crystal & space group & functional & result \\
\hline
TaCs2Br2Cl4 & I4/mmm, no. 139 & r²SCAN+rVV10 & occupied Cl 3p band center relative to the valence band maximum -4.67 eV \\
ThMnSe3 & Cmcm, no. 63 & r²SCAN & occupied Se 4p band center relative to the valence band maximum -2.72 eV \\
SrTlKCl6 & P-31c, no. 163 & r²SCAN+rVV10 & occupied Cl 3p band center relative to the valence band maximum -0.84 eV \\
CeNaTe2 & R-3m, no. 166 & r²SCAN+rVV10 & occupied Te 5p band center relative to the valence band maximum -2.14 eV \\
KLi2Bi3S6 & C2/m & r²SCAN & occupied S 3p band center relative to the valence band maximum -1.97 eV \\
PbPdBr5 & C2/c & r²SCAN+rVV10 & occupied Br 4p band center relative to the valence band maximum -2.51 eV \\
HgGa2Te2S2 & C2 & r²SCAN+rVV10 & occupied Te 5s band center relative to the valence band maximum -10.76 eV; tellurium 5p occupation number per atom 4.3; occupied Te 5p band center relative to the valence band maximum -2.23 eV; sulfur 3p occupation number per atom 4.7; occupied S 3p band center relative to the valence band maximum -2.92 eV \\
Cu2InGaS4 & I-4 & r²SCAN & occupied Ga 4s band center relative to the valence band maximum -8.54 eV; gallium 4p occupation number per atom 1.7; sulfur 3p occupation number per atom 4.7; occupied S 3p band center relative to the valence band maximum -4.16 eV \\